triclinic Ir1 Li3 O4 (P-1, No. 2), neutral lithium vacancy (VLi) (site 1 of 2), supercell size: 32 atoms by r2SCAN -> mean outward relaxation of the nearest neighbours around the defect 0.072 Å, largest displacement of a host atom 0.093 Å
monoclinic O8 Ru3 Sr2 (C2/m, No. 12), neutral ruthenium vacancy (VRu) (site 2 of 2), supercell size: 26 atoms by r2SCAN (remark: doubtful) -> mean outward relaxation of the nearest neighbours around the defect 0.296 Å, largest displacement of a host atom 0.447 Å
tetragonal Ca1 Ni1 Si3 (I4mm, No. 107), neutral nickel-on-calcium antisite defect (NiCa), supercell size: 25 atoms by r2SCAN -> mean outward relaxation of the nearest neighbours around the defect -0.018 Å, largest displacement of a host atom 0.139 Å
tetragonal Ag2 Ca1 Ge2 (I4/mmm, No. 139), neutral silver vacancy (VAg), supercell size: 25 atoms by r2SCAN -> mean outward relaxation of the nearest neighbours around the defect -0.102 Å, largest displacement of a host atom 0.105 Å
tetragonal Al1 Fe1 O4 (I41md, No. 109), neutral iron-on-aluminum antisite defect (FeAl), supercell size: 36 atoms by r2SCAN (remark: not the ground state) -> mean outward relaxation of the nearest neighbours around the defect -0.022 Å, largest displacement of a host atom 0.043 Å
rhombohedral Al1 Ga1 In6 P8 (R3m, No. 160), neutral phosphorus vacancy (VP) (site 4 of 8), supercell size: 48 atoms by r2SCAN -> mean outward relaxation of the nearest neighbours around the defect -0.058 Å, largest displacement of a host atom 0.777 Å
tetragonal Nb1 Ti2 Zn1 (P4/mmm, No. 123), neutral zinc-on-titanium antisite defect (ZnTi), supercell size: 32 atoms by r2SCAN -> mean outward relaxation of the nearest neighbours around the defect -0.017 Å, largest displacement of a host atom 0.079 Å
monoclinic Ge9 Si5 (Cm, No. 8), neutral silicon vacancy (VSi) (site 1 of 5), supercell size: 42 atoms by r2SCAN -> mean outward relaxation of the nearest neighbours around the defect -0.252 Å, largest displacement of a host atom 0.422 Å
orthorhombic As4 Ga1 In4 Sb1 (Imm2, No. 44), neutral gallium-on-indium antisite defect (GaIn) (site 1 of 4), supercell size: 30 atoms by r2SCAN -> mean outward relaxation of the nearest neighbours around the defect -0.142 Å, largest displacement of a host atom 0.142 Å
monoclinic Cd1 In4 Sb4 Se1 (Cm, No. 8), neutral antimony-on-indium antisite defect (SbIn) (site 4 of 4), supercell size: 30 atoms by PBEsol -> mean outward relaxation of the nearest neighbours around the defect 0.125 Å, largest displacement of a host atom 0.185 Å
hexagonal Cu6 Ga1 In1 (P-6m2, No. 187), neutral copper vacancy (VCu) (site 1 of 2), supercell size: 24 atoms by r2SCAN -> mean outward relaxation of the nearest neighbours around the defect -0.012 Å, largest displacement of a host atom 0.152 Å
orthorhombic Hf1 Ir2 Mn1 (Pmmm, No. 47), neutral iridium vacancy (VIr) (site 1 of 2), supercell size: 32 atoms by r2SCAN -> mean outward relaxation of the nearest neighbours around the defect -0.024 Å, largest displacement of a host atom 0.056 Å
trigonal Ag6 Ba2 Sr1 (P-31m, No. 162), neutral barium vacancy (VBa), supercell size: 27 atoms by r2SCAN -> mean outward relaxation of the nearest neighbours around the defect -0.077 Å, largest displacement of a host atom 0.135 Å
K2NbRuO6 (Fm-3m), neutral O vacancy, 30-atom cell by r2SCAN -> mean outward relaxation of the nearest neighbours around the defect 0.124 Å, largest displacement of a host atom 0.168 Å
tetragonal Ga2 Ge3 N8 Zn3 (P-4, No. 81), neutral germanium vacancy (VGe) (site 2 of 2), supercell size: 32 atoms by r2SCAN -> mean outward relaxation of the nearest neighbours around the defect 0.248 Å, largest displacement of a host atom 0.252 Å
monoclinic Cd3 Se4 Zn1 (Pm, No. 6), neutral selenium vacancy (VSe) (site 1 of 4), supercell size: 32 atoms by r2SCAN -> mean outward relaxation of the nearest neighbours around the defect -0.289 Å, largest displacement of a host atom 0.743 Å